At the r2SCAN+D3(BJ) level, C substituting for B (site 2 of 2) in BS2 (P21/c) (1 in 8) shows a lattice parameter along the a axis of 6.841 Å, a lattice constant b of 10.45 Å, a c-axis lattice parameter of 7.707 Å, a mean distance between the dopant and its 3 nearest neighbours of 1.706 Å and a relative variation of the volume per atom of -0.921 %.